{"compound": "Si(110) with a single fluorine atom chemisorbed on each first-layer silicon atom", "system": "etch step (*Si)(*SiF)2SiF + F2(g) → (*Si)(*SiF)SiF2 + *SiF2 (F2 breaking the Si-Si chain bond), 1.25 nm² supercell", "method": "HSE06-D3(BJ)//r2SCAN+rVV10", "remark": "r2SCAN+rVV10 missed its lab check on barriers; a lower path may exist; for an etchant aimed at that atom, though a free one may go elsewhere", "activation barrier (from the adsorbed state) [eV]": 0.34, "transition-state energy (relative to the separated reactants) [eV]": 0.30, "overall barrier (largest rise from any state to a later one) [eV]": 0.34}
{"compound": "hydroxylated α-cristobalite SiO₂(101) (single silanols, 4.9 OH/nm²)", "system": "reaction O-H* + Sn(OMe)4 → O-Sn(OMe)3* + MeOH (first ligand exchange), 1.63 nm² surface cell", "method": "HSE06-D3(BJ)//r2SCAN+rVV10 with a ωB97M-V cluster correction", "remark": "r2SCAN+rVV10 missed its lab check on barriers", "activation barrier (from the adsorbed state) [eV]": 0.50, "transition-state energy (relative to the separated reactants) [eV]": -1.21, "reverse barrier (from the adsorbed products) [eV]": 0.63, "overall barrier (largest rise from any state to a later one, desorption included) [eV]": 0.78}
{"compound": "bare Ge(100), with buckled dimers (p(2×2))", "system": "reaction SiCl3* → SiCl2* + Cl* (further dissociation; following Si2Cl6 → SiCl3* + SiCl3*; the grafted Si is bonded to one Ge of the surface; SiCl3 = trichlorosilyl), 1.28 nm² cell", "method": "r2SCAN+rVV10", "remark": "not checked against measurements; the saddle may be that of another motion", "activation barrier [eV]": 1.13, "reverse barrier [eV]": 0.97}
{"compound": "Si₀.₅Ge₀.₅(100) 2×1 with a single Cl bonded to each dimer atom", "system": "etch step (*Ge)(*Si)GeCl2 + Cl(g) → (*Ge)GeCl3 + *Si• (Cl• breaking the Ge-Si back bond, from the Ge side; once the site has reacted with 1 Cl2), at a site where one Ge atom starts bonded to Cl at 2.18, Cl at 2.27, Si at 2.44, Ge at 2.53 Å, 1.22 nm² cell", "method": "HSE06-D3(BJ)//r2SCAN+rVV10 with a CCSD(T) cluster correction", "remark": "this method missed its lab check on barriers; includes the strain of a crowded layer; one random arrangement of the alloy; semilocal DFT tends to lower or remove radicals' barriers; the path was followed in a higher electronic state; the saddle may be that of another motion", "activation barrier (from the adsorbed state) [eV]": 0.12, "reverse barrier [eV]": 2.02}
{"compound": "β-Si₃N₄(0001) with NH₂ at 6.0 × 10¹⁴ cm⁻² and NH at 6.0 × 10¹⁴ cm⁻²", "system": "reaction N-H* + N-Si(NH2)3* → (N)2Si(NH2)2* + NH3 (condensation; following N-H* + SiCl4 → N-SiCl3* + HCl and then N-SiCl3* + NH3 → N-SiCl2(NH2)* + HCl and then N-SiCl2(NH2)* + NH3 → N-SiCl(NH2)2* + HCl and then N-SiCl(NH2)2* + NH3 → N-Si(NH2)3* + HCl; the grafted Si is bonded to one NH of the surface), 1.50 nm² surface cell", "method": "HSE06-D3(BJ)//r2SCAN+rVV10", "remark": "not checked against measurements; a higher saddle may lie on the way", "activation barrier [eV]": 2.09}